Calculations on trigonal HfTaN [P3m1] with GGA-PBEsol yield a volume of 14 Å³ per atom.
Calculations on monoclinic Sc₈OsPt₂(0 1 0) [C2/m] with r²SCAN yield a surface energy of 1.5 J/m².
Calculations on Dion–Jacobson rubidium calcium niobate(0 0 1) with r²SCAN (remark: may be polar) yield a surface energy of 1.2 J/m².
With Boltzmann equation in r2SCAN, we obtain for BaMg2F6 [P4/mmm] a share of the lattice thermal conductivity that is tunnelling between modes at 300 K by the Boltzmann equation in r2SCAN of 12.00 %, a ratio of the best direction's lattice thermal conductivity to the worst's at 300 K by the Boltzmann equation in r2SCAN of 2.03, a lattice thermal conductivity in its worst direction at 300 K by the Boltzmann equation in r2SCAN of 2.23 W/(m K), a mean width of the phonons, as a share of their frequency, at 300 K by the Boltzmann equation in r2SCAN of 5.40 % and a mean lattice thermal conductivity in r2SCAN at 300 K of 3.76 W/(m K).
With r²SCAN, we obtain for trigonal V₁₀In₆C [P3̄1m] a volume of 17 Å³ per atom.
With G0W0@r2SCAN, we obtain for tetragonal In₂GeTe [I4̄2d] a complexity factor of the electrons by G0W0 of 0.8, an electron mass by G0W0, in the lightest direction of 0.03 mₑ, an electron mass by G0W0, in the heaviest direction of 0.03 mₑ, an assured complexity factor of the electrons by G0W0 of 0.8 and an assured density-of-states mass of the electrons by G0W0 of 0.03 mₑ.
With r²SCAN, we obtain for Ni3C [R-3c] a phonon-limited resistivity at 300 K along the best direction in r2SCAN, with any correction for spin-orbit coupling of 21.58 μΩ cm.
Calculations on La2PdSe3 [Pnma] with strained cells' levels (r2SCAN, without spin-orbit coupling) yield an electrons' deformation potential of 1.6 eV.
With r2SCAN+rVV10, we obtain for tetragonal RbTl₂Sn₂(2 1 1) [I4/mmm] a surface energy of 0.5 J/m².
With r²SCAN, we obtain for tetragonal K₄OBr₂ [I4/mmm] a shear modulus of 10 GPa and a Young's modulus of 24 GPa.
With GGA-PBEsol, we obtain for tetragonal CaY₂O₂ [I4/mmm] (wavelength: 1550, thickness: 10) a contrast of the reflectance between polarisations at 1550 nm of 41 points.
Calculations on orthorhombic NiTeO₃ (nickel tellurite) [Pnma] with r2SCAN+U yield a frequency of the strongest infrared line of 599 cm⁻¹, a strength of the strongest infrared line of 660 km/mol per formula unit, a strength per volume of all the infrared lines of 63.96 km/mol per Å³, a share of the strongest infrared line in the strength of all of 18 % and a highest vibration at Γ, without the longitudinal shift of 696 cm⁻¹.
With a learned potential, we obtain for orthorhombic MgScCrS₄ [Imma] (pair: Cr Sc) a cost of the cheapest exchange of two atoms by a learned potential, in cells that it relaxed and DFT didn't of -0.25 eV and a height of the lowest other order in the smallest cells, or in any if it lies clearly below the crystal, by a learned potential, in cells that it relaxed and DFT didn't of -15 meV per atom.
With r2SCAN+rVV10, we obtain for tetragonal PrCu₂Si₂ [I4/mmm] a bulk modulus of 121 GPa.
Calculations on triclinic LiAg₃O₄(1 1̄ 1) [P1̄] with r²SCAN yield a surface energy of 0.7 J/m².
Calculations on orthorhombic Y₃Pt₂Ga₉ [Immm] with r²SCAN yield a formation energy of -0.8 eV per atom.